DFT results

Zr4Si3Sb5 (P-4m2)
functional: r2SCAN
density ρ: 6.87 g/cm³
energy relative to competing phases: 27 meV per atom
cohesive energy (E_coh): 4.75 eV per atom
DOS(E_F): 0.29 per eV per atom